Calculated properties

monoclinic Zn$_2$Sn$_2$SbP$_3$ [C2]
functional: r²SCAN+rVV10
hole effective mass m$_h$* at 19° from [100]: 0.14 m0
hole mass along the b-axis: 0.39 m0
hole effective mass at 19° from the c* axis: 1.6 m0